| Formula | Case | Functional | Remark | Result |
|---|---|---|---|---|
| α-cristobalite SiO2(101) surface with a single-silanol density of 4.9 nm⁻² | reaction O-MoCl4* + SiH4 → O-MoHCl3* + SiH3Cl (ligand swap with a co-reactant; following O-H* + MoCl5 → O-MoCl4* + HCl; the grafted Mo is bonded to one O of the surface), 1.63 nm² surface cell | rev-vdW-DF2//r2SCAN+rVV10 | not checked against measurements | activation energy with respect to the adsorbed reactant 0.61 eV; ΔE_TS with reactants at infinite separation as reference 0.50 eV; E_b,rev referenced to the adsorbed products 0.71 eV; overall energy barrier including desorption (largest rise from any state to a later one) 0.61 eV |
| otherwise H-covered Si(001)-2×1 | reaction F* + H* → HF(g) (recombinative desorption) at the two atoms of one dimer (Si-F and Ge-H), 2.36 nm² cell | HSE06-D3(BJ)//r2SCAN+rVV10 with a ωB97M-V cluster correction | r2SCAN+rVV10 missed its lab check on barriers | activation energy 2.64 eV; reverse activation barrier E_a,r with respect to the adsorbed products 0.09 eV; overall energy barrier including desorption (largest rise from any state to a subsequent one) 2.90 eV |